{"compound": "clean MgO(100)", "system": "surface Mg atom (bonded to 5 O; 2.2 Å below the adsorbate-free surface's top heavy atom) beside the adsorbed product of the step SiMe3(NMe2) → SiMe3* + NMe2*, coverage 0.71 per nm²", "method": "r2SCAN+rVV10", "remark": "the product may have lower forms", "shortest bond length Mg-O [Å]": 2.03, "longest bond length Mg-O [Å]": 2.08}